Simulation summary

Task: estimate the r2SCAN result for rhombohedral Sr4HfO6 (space group #167).
Answer: magnetic moment 0.00 μB/atom

Q: What does strained cells' stresses (r²SCAN) give for trigonal AgScSe2 (space group #156) (temperature: 900, bands: hse06, carriers: electrons, doping: 19)?
A: The longitudinal modulus used as AMSET input is 86 GPa.

Task: estimate the r²SCAN+D4 result for monoclinic ordered GeSe0.5S0.5 (space group #11).
Answer: magnetic moment 0.00 μB/atom

Q: What does r2SCAN give for NaCuF4 (space group I4/mcm)?
A: The bulk modulus B is 43 GPa.

Q: What does r²SCAN with the gap of HSE06, with independent particles give for triclinic Rh3Ir5Sb8Se6S2 (space group #1)?
A: The imaginary part of the film's refractive index at 365 nm is 2.67 and the n_film(365 nm) is 4.07.

Task: estimate the r2SCAN result for tetragonal TaW2B (space group #141).
Answer: calculated bandgap energy 0.00 eV

Task: estimate the r2SCAN result for the (10-11) surface of RaPo (space group P63/mmc).
Answer: surface energy 0.44 J/m2

Task: estimate the r²SCAN+rVV10 result for the (10-14) surface of Ba6NiHf5O18 (space group R-3m) (no spin).
Answer: surface energy 1.28 J/m2

Q: What does HSE06 with spin-orbit coupling where it matters, over all directions give for monoclinic Cd2GaF7 (space group #14)?
A: The electron effective mass m* is 0.43 m₀.

Q: What does r2SCAN give for tetragonal Ga4SnSb3 (space group #121)?
A: The magnetic moment is 0.00 μB/atom.

Q: What does r²SCAN+D4 give for monoclinic NbOI2 (space group #5)?
A: The formation enthalpy is -1.48 eV atom⁻¹.

Task: estimate the r²SCAN, from the optical spectrum result for Li16Cu5Al11 (space group P-4m2).
Answer: conduction-electron plasma energy 6.05 eV